{"formula": "TiNbGe", "sg": "P4/nmm", "case": "Mg substituting for Ti, 1 in 8", "xc": "DFT (r2SCAN)", "density of states within about 0.4 eV of the Fermi level [states/eV per atom]": 0.669}
{"formula": "HgPF6Br", "case": "substitutional indium impurity at the mercury site in a sheet, 25% In", "xc": "DFT (LDA)", "remark": "doubtful", "work function [eV]": 7.6}